First-principles data

Sc₃CP(110) surface (Cmcm), thickness t = 13.3 Å by PBEsol → work function 3.38 eV
Tl₂MnSnTe₄(100) surface (I4̄2m), thickness t = 4.2 Å by PBEsol (remark: not the ground state) → ionization energy 4.74 eV
Mg₃Nb₆O₁₁ (P3̄m1), molybdenum substituting for niobium, 1 in every 12 substituted by r2SCAN → net spin moment of the cell 1 μB, largest spin moment on one atom 0.587 μB
VNi₆In (P4/mmm), neutral nitrogen interstitial defect, 32-atom supercell, elemental reference states by PBEsol → formation energy 0.19 eV
YZnPS (R3̄m), two-dimensional crystal, 1-layer by HISS → electron effective mass 0.27 electron masses
ordered Cd₀.₆Hg₀.₄Se₀.₂Te₀.₈(100) surface (Imm2), thickness t = 6.8 Å by r2SCAN → calculated band gap 1.32 eV
Ta₂W₄Mo(010) surface (Cm), thickness t = 11.2 Å by vdW-DF-C09 (remark: doubtful: it includes the strain energy of another functional's geometry) → surface energy 3.68 J/m²
Sc₂Pd₃Sn₂ (R3m) by SOGGA (remark: doubtful: it includes the strain energy of another functional's geometry) → formation energy -0.90 eV per atom
La₃BiSe₂(101̄0) surface (P3̄m1), thickness t = 11.4 Å by LDA → calculated band gap 0.00 eV
Sb₂Se₃ (antimony(III) selenide), sulfur substituting for selenium (site 1 of 2) in a sheet, 1 in every 18 substituted by PBEsol (remark: doubtful: the result may have an error that comes from the set-up or the analysis) → electron affinity 3.94 eV
MgNi6As3P (P-6m2) by r2SCAN-L → calculated band gap 0.00 eV
HfZr3Ti2N4 (Cm) by r2SCAN → mean distance from Zr to its 4 nearest neighbours 2.290 Å, mean distance from Hf to its 4 nearest neighbours 2.264 Å
ordered In₀.₅Ga₀.₅As₀.₅Sb₀.₅ (P222₁), neutral oxygen interstitial defect, 32-atom supercell, elemental reference states by r2SCAN+D4 → formation energy -1.39 eV
Ta₄MoC₄(100) surface (I4/m), thickness t = 3.5 Å by PET-OMAD-S (machine-learned potential) → surface energy 3.03 J/m²
BaMgAg (Pnma), Li substituting for Mg, 1 in 8 by WC (remark: doubtful: it includes the strain energy of another functional's geometry) → substitution energy 0.19 eV
BaPtSi₃ (I4mm), silver substituting for platinum, 1 in every 5 substituted by r2SCAN → density of states within about 0.4 eV of the Fermi level 0.308 states/eV per atom
Mg₄CeNdSi₄ (I4/mmm) by HSE06 → calculated band gap 0.00 eV
ordered Sn₀.₂₅Ge₀.₇₅ (P3m1) by LDA → density of states within about 0.4 eV of the Fermi level 0.154 states/eV per atom
Nb₈Fe₂PdSb₄ (C2), titanium substituting for niobium, 1 in every 16 substituted by r2SCAN → lattice constant a 11.61 Å, lattice constant b 10.54 Å, lattice constant c 4.922 Å, mean distance from the doped site to its 2 nearest neighbours 2.540 Å, change in volume per atom -0.173 %
MgY₂Ag, film with its surfaces parallel to the (110) planes, ~10 Å thick, outermost Ag replaced by Au by PBEsol → density of states within about 0.2 eV of the Fermi level 1.060 states/eV per atom
SrV₂O₆ (strontium metavanadate) (C2/m), (010) facet, thickness t = 5.4 Å by r2SCAN+D3(BJ) → electron affinity 4.26 eV
Ti₂OF₅ (Imm2) by HSE06 (remark: doubtful: the cell's symmetry or starting geometry may have kept it from a lower structure) → spin polarisation near the Fermi level 99.99 %
SrMgPd2Ga (I-4m2) by PBEsol → volume 20.4 Å³ per atom
CdHg2SSe2 (Cmc21) by PET-MAD-S 1.6+D3(BJ) (machine-learned potential) → formation energy -0.43 eV per atom
NiCu₂Al(100) surface (I4/mmm), thickness t = 3.5 Å by HSE06 → calculated band gap 0.00 eV
ordered Cs₀.₅K₀.₅NaTe (C2/m), mercury substituting for sodium, 1 in every 8 substituted by PBEsol → lattice constant a 9.246 Å, lattice constant b 5.339 Å, lattice constant c 8.843 Å, mean distance from the doped site to its 7 nearest neighbours 3.329 Å, change in volume per atom 0.029 %
In2Al3As4Sb (I-4m2) by r2SCAN → calculated widest gap near the Fermi level 1.113 eV, calculated gap between filled and empty levels 1.113 eV
Ca2Cu4SiAs3 (P-4m2) by HSE06 → calculated band gap 0.00 eV
NaSnF₂Br(010) surface (P2₁/m), thickness t = 4.0 Å by r2SCAN → calculated band gap 4.70 eV
A15 Cr₃Ir, cadmium substituting for iridium, 1 in every 8 substituted by OFR2 → density of states within about 0.4 eV of the Fermi level 1.316 states/eV per atom
HfSn₂SiO₈ (I4̄m2) by r2SCAN → lattice constant a 6.705 Å, lattice constant c 6.360 Å
orthorhombic MnAl₆ by LDA → density of states within about 0.4 eV of the Fermi level 0.332 states/eV per atom